First-principles data

Formula	Symmetry	Theory	Result
ZnAl2SiO6	C2/c, #15	r2SCAN	shortest Si–O distance 1.59 Å; shortest Al–O distance 1.71 Å; shortest Zn–O distance 1.96 Å
LiTlCe2S4	Cmcm, #63	r2SCAN+rVV10	magnitude of the spin contribution to the cerium magnetic moment in the presence of SOC 0.98 Bohr magnetons